Within transition-state theory on r2SCAN+rVV10 (no better than guessing on published processes), the initial uptake of tetraisopropoxohafnium after the inhibitor acetylacetone (enol) (100 Pa; a layer with a one-molecule gap in each cell wherever it stays) on bare W(110) surface versus an amorphous Si₃N₄ surface with 4.3 NH₂ per nm² and 4.3 NH per nm² (p_precursor = 10 Pa) (remark: this method missed its lab check on sticking probabilities; first steps on ideal surfaces, not a film's selectivity; one patch of a glass that a learned potential made; the limits are for a further step that takes 1 s or no time; the slab has a lower form; this approach missed its lab check on selectivity; uptake on W(110) is rough) is found to have a lower bound on log10 of the ratio of uptake rates, W(110) to Si₃N₄, at 150 °C of -4.5, a lower bound on log10 of the ratio of uptake rates, W(110) to Si₃N₄, at 250 °C of -8.0, a lower bound on log10 of the ratio of uptake rates, W(110) to Si₃N₄, at 350 °C of -9.8, an upper limit of log10 of the uptake rate on W(110) over that on Si₃N₄ at 150 °C of 0.0, an upper limit of log10 of the uptake rate on W(110) over that on Si₃N₄ at 250 °C of 0.0 and an upper limit of log10 of the uptake rate on W(110) over that on Si₃N₄ at 350 °C of 0.4.